First-principles data

harmonic transition-state theory on RPBE//rev-vdW-DF2 run on the reaction Si3H8* → SiH3SiH2SiH2* + H* on Si-terminated C54-TiSi2(111) precovered with 3.7 N(CH3)2 per nm², 1.36 nm² cell (remark: an adsorbed state may be short-lived; it may split as it lands; the surface itself rearranges; the layer rearranges into a higher form than its reference, and a lower one may exist; the reactant is unbound in this method, so this means little) finished: 200 °C forward rate constant, log10(k/s⁻¹) = -7.6, 300 °C forward rate constant, log10(k/s⁻¹) = -4.4, 400 °C forward rate constant, log10(k/s⁻¹) = -2.2